{"formula": "monoclinic ZrO2", "case": "Y incorporated on the Zr sublattice complexed with Hf incorporated on the Zr sublattice, spin-1 center in the +1 charge state, symmetry close to C1", "xc": "PBEsol on HSE06 geometries", "total net spin on hafnium atoms [electrons]": 0.00, "total net spin on oxygen atoms [electrons]": 2.06, "total net spin on yttrium atoms [electrons]": -0.01, "total net spin on zirconium atoms [electrons]": -0.06}
{"formula": "monoclinic HfO2", "sg": "P21/c, no. 14", "case": "N incorporated on the O sublattice complexed with In incorporated on the Hf sublattice, defect charge -1, S = 1/2, O position (3 × Hf, d_avg = 2.08 Å), ~C1 point symmetry", "xc": "hybrid DFT (HSE06)", "remark": "this charge is never the stable one", "total net spin on hafnium atoms [electrons]": 0.00, "total net spin on indium atoms [electrons]": 0.00, "total net spin on nitrogen atoms [electrons]": 0.88, "total net spin on oxygen atoms [electrons]": 0.12}
{"formula": "cubic Y2O3", "sg": "Ia-3, no. 206", "case": "O self-interstitial complexed with Hf incorporated on the Y sublattice, defect charge 0, S = 1/2, Y position (6 × O, d_avg = 2.28 Å), ~C1 point symmetry", "xc": "r²SCAN on HSE06 geometries", "remark": "this charge is never the stable one", "total net spin on hafnium atoms [electrons]": -0.01, "total net spin on oxygen atoms [electrons]": 1.01, "total net spin on yttrium atoms [electrons]": 0.00}
{"formula": "HfSiO4", "sg": "I41/amd", "case": "Si on Hf's site next to Si on Hf's site, charge +1, spin 1/2, about C1 symmetry", "xc": "hybrid DFT (HSE06)", "total net spin on hafnium atoms [electrons]": -0.01, "total net spin on oxygen atoms [electrons]": 1.01, "total net spin on silicon atoms [electrons]": -0.01}
{"formula": "α-quartz SiO2", "sg": "P3221, no. 154", "case": "O self-interstitial complexed with Hf incorporated on the Si sublattice, spin-1 center in the +2 charge state, symmetry close to C1", "xc": "r²SCAN on HSE06 geometries", "total net spin on hafnium atoms [electrons]": 0.00, "total net spin on oxygen atoms [electrons]": 1.98, "total net spin on silicon atoms [electrons]": 0.02}